Calculated properties

Cs2AlPu3O12 (space group C2/m); r²SCAN+U; electrons per atom (filled shells, Pu 5f): 4.7; band centre from the valence band top (filled shells, Pu 5f): -1.99 eV; electrons per atom (filled shells, O 2p): 4.5; band centre from the valence band top (filled shells, O 2p): -2.49 eV
Cu2 Pd3 Sc1 (space group Cmmm); r2SCAN meta-GGA; interband ε2 (0.5 eV): 89; interband ε2 (0.75 eV): 51; interband ε2 (1 eV): 37; interband ε2 (1.25 eV): 29; interband ε2 (1.5 eV): 25; interband ε2 (2 eV): 21
La1 Mo2 O8 Sr1 (space group I4̄); r²SCAN+U; gap slope with pressure: -10.8 meV/GPa; calculated gap slope with log volume: 0.99 eV; calculated least direct gap slope with log volume: 0.80 eV; log moment slope with log volume: 0.08; hydrostatic bulk modulus: 91.6 GPa
S8 Sn2 Zr3 (space group C2/m); r²SCAN+rVV10; elastic constant (C44): 27.9 GPa; elastic constant (C55): 25.6 GPa; elastic constant (C66): 8.9 GPa; elastic constant (C15): 2.2 GPa; elastic constant (C25): 1.0 GPa; elastic constant (C35): -6.4 GPa
Fe4 Ga8 Y1 (space group I4/mmm); r2SCAN meta-GGA; electrons per atom (filled shells, Ga 4p): 2.2; band centre from the Fermi level (filled shells, Ga 4p): -4.09 eV
Eu3 Rh1 (space group Pnma); r2SCAN meta-GGA; states at the Fermi level: 0.91 per eV per atom
Ti2Pt3Cu3 (space group R32); r2SCAN meta-GGA; mean Bader basin volume (Ti): 9.4 Å³; mean Bader basin volume (Pt): 19.6 Å³; mean Bader basin volume (Cu): 12.3 Å³
Ga4 Mg3 (space group Immm); r2SCAN meta-GGA; interband ε2 (3 eV): 8.9; interband ε2 (5 eV): 2.1
B12 Br1 Fr3 H12 (space group R3̄m); r²SCAN shifted to the HSE06 gap; onset of direct absorption at 1 per μm: 5.73 eV; calculated onset above band gap: 0.07 eV; onset of direct absorption at 10 per μm: 6.94 eV; direct absorption at 589 nm: 0.00 per μm; efficiency of an ideal solar cell 0.5 μm thick by direct absorption: 0.0 %
La2 Rh1 Zn7 (space group P4̄m2); r2SCAN meta-GGA; field gradient Vzz (La): -2.90 ×10²¹ V/m²; field gradient's asymmetry (La): 0.62; quadrupole coupling size (La): 14.4 MHz; highest NQR line (La): 2.96 MHz; field gradient Vzz (Rh): 3.67 ×10²¹ V/m²; field gradient's asymmetry (Rh): 0.00
Cs2NpB2O7 (space group C2/c); r2SCAN meta-GGA; distance to the next valence band of its spin: 0.00 eV; distance to the valence top of the other spin: 0.66 eV
Hf1 O6 Sc1 V2 (space group P1); r²SCAN+U shifted to the HSE06 gap; refractive index at long wavelengths: 2.33; electronic permittivity: 5.43; refractive index at 589 nm: 1.82; birefringence at long wavelengths: 0.299; birefringence at 589 nm: 0.175; onset of direct absorption at 1 per μm: 1.78 eV